With PBEsol at r²SCAN's lattice, we obtain for the Si_Ga-As_Ga associate in gallium arsenide (GaAs) (charge +1, Cs symmetry) (remark: the cell may be too small) a mean bond length d_Si–As from the defect Si to its 4 nearest As atoms (64-atom host supercell, 1×1×1 k-mesh) of 2.380 Å.